Computed values

At the rev-vdW-DF2 with HSE06 band edges level, Pt incorporated on the Sn sublattice (PtSn) in ordered inverse spinel SnZn2O4 (P4_122, tetragonal) (chemical potentials referenced to the elemental phases) (remark: not checked against measurements) shows a defect formation energy E^f for a mid-gap Fermi level of 3.22 eV and an equilibrium charge state for a mid-gap Fermi level of 0.00 e.

At the r²SCAN level, an H atom (neighbours In at 1.73 Å (which has 4 O); nearest O at 2.47 and 2.71 Å) at an O vacancy holding one H (charge -1; as H on metal; the missing O was bonded to 2 In and 1 Ga; nearest metals In at 2.0 Å, Ga at 2.2 Å, In at 2.3 Å, In at 3.4 Å and Ga at 3.6 Å) in amorphous In-Ga-Zn-O (In:Ga:Zn = 3:1:1) (remark: such values missed their lab check, which had only other elements; a learned potential made the glass; metals trap two of the electrons, and in HSE06 such forms are almost never as stable as charge +1) shows a ²H quadrupole coupling constant C_Q of 0.056 MHz and a η (EFG) of 0.10.

According to DD-PBE0 on HSE06 geometries, a P–Hf defect pair (PGe–HfGe) in α-quartz GeO2 (charge 0, spin 1/2, about C1 symmetry, nucleus: Ge with 3 O at 1.77 to 1.79 Å, with the most spin) (remark: this charge is never the stable one; the isotropic part lacks core polarization) has an a_iso(⁷³Ge) of -856 MHz and a uniaxial part (A∥ − A_iso)/2 of the Ge-73 hyperfine tensor of -20.7 MHz.

At the r²SCAN level, wurtzite AlN with Mg on 12.5% of the cation sites and W on 4.17% of the cation sites (stress-free, one quasi-random Al40Mg6W2N48 cell, uniform polarization reversal through the layered hexagonal structure) (remark: the same calculation in r2SCAN+rVV10 missed its lab check; real films switch at far lower fields) shows an intrinsic coercive field from the maximum slope of the switching path, forward of 21.2 MV/cm and a backward-switching intrinsic Ec, from the steepest gradient of the energy–polarization path of 21.9 MV/cm.